Simulation summary

Formula	Space group	Case	Method	Remark	Isotropic hyperfine coupling constant a_iso for ¹¹⁵In [MHz]	¹¹⁵In dipolar hyperfine coupling T (A∥ = A_iso + 2T) [MHz]
monoclinic GaInO4Zn	P2/m, No. 10	defect pair of the Ga vacancy and Hf at the In position, Ga and Zn ordered in rows, charge -1, spin 1/2, on the In site with 6 O at a mean 2.19 Å, about C1 symmetry, nucleus: In with 6 O at 2.13 to 2.22 Å, 4.87 Å from the atom with the most spin	DD-PBE0 on HSE06 geometries	the isotropic part lacks core polarization	-4.08	0.27